Simulation summary

Task: estimate the DFT-PBEsol result for AgSn2Bi in Cmcm.
Answer: density of states N(E) averaged over approximately EF ± 0.2 eV 0.469 states/eV per atom, GH 10.93 GPa, Young's modulus E in the Hill approximation 31.04 GPa, ν (Hill average) 0.420, longitudinal acoustic velocity (polycrystalline average) 2.931 km s⁻¹ and transverse elastic wave velocity in the polycrystal 1.090 km s⁻¹

Q: What does DFT-PBEsol give for the (1 0 1) face of PtAu₄ in No. 87 (6.9 Å slab)?
A: The density of states N(E) averaged over approximately EF ± 0.2 eV is 0.351 states/eV per atom.

Q: What does DFT-r2SCAN give for the (101̄0) face of La₂Pd₆Al in No. 164 (14.9 Å slab)?
A: The density of states N(E) averaged over approximately EF ± 0.2 eV is 0.376 states/eV per atom.

Q: What does DFT-HSE06 give for Mn2Ge in P63/mmc?
A: The density of states N(E) averaged over approximately EF ± 0.2 eV is 0.313 states/eV per atom, the degree of spin polarisation around EF is -26.26 % and the maximum atom-resolved spin moment is 3.506 μ_B.